DFT results

ordered Sn0.25Si0.75 [P2/m], (100) slab, 5.7 Å slab, dangling bonds saturated with H by LDA → ionization energy 5.0 eV
ordered Cd0.5Zn0.5O [R3m], (11-20) slab, 3.4 Å thin film by PBEsol+D3 (remark: doubtful: it includes the strain energy of another functional's geometry) → surface energy 1.0 J/m2
CoPd [R-3m], (10-10) surface, 6.2 Å film by MEAM (force field) → surface energy 2.0 J/m2
Sr4As2O [I4/mmm], (100) slab, 4.9 Å thin film by r²SCAN → electron affinity 1.8 eV